hydroxylated monoclinic ZrO2(001), with 7.5 bridging OH per nm², etch step *Zr + *OH + HF(g) + NH3(g) → *Zr-F + H2O(g) + NH3(g) (HF turning OH into H2O, with NH3 as the proton's relay), 1.07 nm² cell by r2SCAN+rVV10 => r(Zr–F) (newly formed bond, product) 2.36 angstrom